First-principles data

Task: estimate the r²SCAN ΔSCF on r²SCAN+rVV10 geometries result for a surface Ru atom (bonded to 6 Al and 4 Ru, and to 2 C and Co of the adsorbate; 0.2 Å above the adsorbate-free surface's top heavy atom) beside intact adsorbed Co(CO)3(NO) on bare RuAl(110) surface (adsorbed at an areal density of 1.00/nm²) (remark: its lab check passed, but had no case like this; its calibration, in a metal, may not carry over; at best metastable, as a reacted form is lower).
Answer: Ru 3d5/2 BE (vs. E<sub>F</sub>, one-point calibration to experiment) 279.29 eV

Task: estimate the PBEsol ΔSCF on r²SCAN+rVV10 geometries result for a surface Ru atom (bonded to O and 9 Ru, and to Cl of the adsorbate; 1.1 Å below the adsorbate-free surface's top heavy atom; one of 2 alike) beside reacted MoOCl4 (split into Cl3MoO (on O and Ru) and Cl (on Ru)) on (2×2)-O/Ru(0001) (0.25 ML, hcp hollow) (adsorbed at an areal density of 0.99/nm²) (remark: its lab check passed, but had no case like this; other products may be lower).
Answer: Ru 3d5/2 BE (vs. E<sub>F</sub>, one-point calibration to experiment) 280.15 eV and Ru 3d5/2 binding energy shift relative to the substrate peak 0.16 eV